Task: estimate the r2SCAN result for Nb4FeOs3Sb4 [P-43m].
Answer: density 10.66 g/cm³, energy above competing phases 15 meV/atom and cohesive energy 5.75 eV/atom

Task: estimate the r2SCAN+rVV10 result for NaBa2La5Zn18Si6 [P4/mmm].
Answer: magnetic moment 0.00 μB/atom

Task: estimate the r2SCAN+rVV10 result for a neutral indium vacancy defect (v_In) in SrIn2P2 [P63/mmc] (indium chemical potential at its upper limit).
Answer: formation energy 2.94 eV

Task: estimate the r2SCAN result for interstitial O in Nb3Sb [Pm-3n] (remark: in a cell of 16 atoms).
Answer: binding energy of one added O atom 2.32 eV and volume that one added O atom takes up 10.8 Å³

Q: What does r2SCAN+rVV10 give for AgMgGaSe3(010) [Cm]?
A: The surface energy is 0.45 J/m2.

Task: estimate the r2SCAN result for BaRu2Al9(21-30) [P6/mmm].
Answer: surface energy 1.37 J/m2

Q: What does r2SCAN give for BeMoN2 [P63mc]?
A: The shear modulus is 186 GPa and the Young's modulus is 460 GPa.

Q: What does r2SCAN give for the (001) surface of CaThSi2 [C2/c] (remark: on (001), next to Ca, Si and Th, at a higher saddle than the lowest, with the bond at 1.43 Å)?
A: The transition-state energy for splitting N2 in r2SCAN is -0.26 eV.

Q: What does r2SCAN+U give for Cu2Ta4O11(10-1) [C2/c]?
A: The surface energy is 1.24 J/m2.

As measured, TiO2 (phase not stated) has a formation enthalpy of -912 kJ/mol (rhombic form).
Q: What does HSE06 give for TiO2 [I4/mmm]?
A: The formation energy is -3.18 eV/atom.

Task: estimate the r2SCAN result for K2TaNbO6 [Pm].
Answer: volume 12.8 Å³/atom

Task: estimate the HSE06 result for MgCoFeO4 [Imma].
Answer: theoretical band gap 3.27 eV

Q: What does r2SCAN give for Lu2O2Se [P-3m1]?
A: The formation energy is -3.35 eV/atom.

Task: estimate the r2SCAN result for Y2BeAlBO7 [P21].
Answer: bulk modulus 176 GPa

Task: estimate the r2SCAN result for K3GdBr6(110) [P21/c].
Answer: surface energy 0.18 J/m2

Q: What does r2SCAN give for Ni2FeTl [P4/nmm]?
A: The formation energy is 0.15 eV/atom.